DFT results

SrCaTi2O6 [I-42m]; GGA-PBEsol (remark: doubtful: the cell and its end members may not have kept one structure); energy of mixing from SrTiO3 and CaTiO3 in the I4/mcm structure: 6.021 meV/atom